Computed values

formula; space group; system; theory; remark; result
Zr2Si; I4/mcm, #140; nearest-neighbor N_i–V_Zr pair; r²SCAN; -; "ΔV_rel, 192-site supercell 2.4 Å³; shortest defect–Zr distance 2.05 Å; separation between the N defect and the vacancy center 1.85 Å"
ZnO; P63mc, #186; wurtzite, [2-1-10] tension at a fixed hydrostatic pressure of 8 GPa, other stress components relaxed, stress and strain relative to the hydrostatic state; r²SCAN; -; "true stress σ at a tensile strain of 13.1% 9.96 GPa; true stress σ at a tensile strain of 13.8% 10.0 GPa; true stress σ at a tensile strain of 15% 9.82 GPa; true stress σ at a tensile strain of 17.5% 7.21 GPa"
hydroxylated α-Al2O3(0001) with 15.3 bridging OH per nm²; -; "reaction O-Zr(NEtMe)3* + H2O → O-Zr(NEtMe)2(OH)* + HNEtMe (co-reactant's ligand exchange; following O-H* + Zr(NEtMe)4 → O-Zr(NEtMe)3* + HNEtMe; the grafted Zr is bonded to one O and two OH of the surface), lateral cell size 1.37 nm²"; r²SCAN+rVV10; -; outward dipole moment change Δμ per cell after the reaction step, relative to the surface before it, excluding any gas-phase product -0.12 e Å
the aqueous cleavage of the Si-N bond of Si(NH2)3-NH2 (a cluster model of silicon nitride) by HF; -; 2 further explicit waters, etchant at 1 mol/L, associative path; ωB97M-V/C-PCM//B3LYP-D4; "this method missed its lab check; ωB97M-V's Si-N barriers are far below those from measured etch rates"; "effective activation Gibbs energy at 25 °C (maximum rise above the lowest preceding minimum, reactants included) 18.3 kJ mol⁻¹; base-10 logarithm of the per-bond Eyring rate in s⁻¹ at 25 °C and an etchant concentration of 1 mol L⁻¹ 9.6"